Simulation summary

rVV10+SOC predicts that In2Al4N3Sb3 (P3m1) has an average volume per atom of 19.7 Å^3/atom.
PBEsol predicts that KFeS2 (C2/c) has a ΔHf of -0.85 eV per atom.